VAs (vanadium monoarsenide) [Cmcm] by r²SCAN => largest atom-resolved magnetic moment 1.56 μB, spontaneous magnetization 0.00 T, absolute value of the spin polarization at EF 0.0 %
C₅CaTa₄ [R3̄m] by r²SCAN => magnetic moment per atom 0.0 μB per atom
B₄Lu₂O₉ [P1̄] by HSE => magnetic moment per atom 0.0 μB per atom
FO₃Rb₂Ta [I4mm] by HSEsol => theoretical smallest direct band-gap energy Eg,dir 4.62 eV, theoretical band gap with SOC 3.74 eV, theoretical density 6.17 g/cm^3, formation energy ΔEcp relative to the most competing phases -14 meV atom⁻¹
CsMg₂P₃Zn₂ [P4/mmm] by HSE => theoretical smallest direct band-gap energy Eg,dir 0.40 eV
BiBr₆K₃ [R3] by r²SCAN+rVV10 => magnetic moment per atom 0.0 μB per atom
F₁₉Li₄Mo₅ [C2/m] by r²SCAN+U => bulk modulus 49 GPa, G 21 GPa, Young modulus 55 GPa
BrClPt [P1̄] by HSE => theoretical energy gap 2.0 eV
Ac₂F₄Se [R3m] by r²SCANh => theoretical energy gap 4.6 eV
Ca2Ni3F12 [R-3] by r²SCAN+U => V/N 13 Å3/atom
AuPtTi₂ [I4/mmm] by r²SCAN => magnetic moment per atom 0.0 μB per atom
I₆MnNb [P3̄1m] by r²SCAN+U+rVV10 (remark: the magnetic order is undecided) => largest atom-resolved magnetic moment 4.54 μB, spontaneous magnetization 0.16 T, ferromagnetic stabilization energy relative to the lowest competing magnetic order 0.4 meV per magnetic atom